First-principles data

Formula & System & Functional & Remark & Result \\
\hline
amorphous SiO$_{2}$ with 4.1 OH groups per square nanometer & reaction O-H* + O-Cu(dmap)* → (O)2Cu* + Hdmap (later ligand exchange; following O-H* + Cu(dmap)2 → O-Cu(dmap)* + Hdmap; the grafted Cu is bonded to one O of the surface; dmap = 1-dimethylamino-2-propoxo), lateral cell area of 1.45 nm² & r2SCAN+rVV10 & not checked against measurements; one patch of a glass that a learned potential made & reaction energy to the separated products at the best site found 2.36 eV \\
substitutional Ti replacing Hf at the monoclinic HfO$_{2}$ (011) twin boundary & substituting for Hf 3.0 Å from the boundary plane, charge state 0, 1 solute per 1.13 nm² & r2SCAN & not checked against measurements & E$_{seg}$ relative to a substitutional site in bulk HfO$_{2}$ (negative if bound) -0.10 eV \\